First-principles data

1. orthorhombic-I hafnium dioxide (010), 15.0 Å film: r²SCAN valence band maximum below the vacuum level 7.4 eV
2. orthorhombic calcium metagermanate perovskite (100), 10.6 Å film: PBEsol valence band maximum below the vacuum level 6.4 eV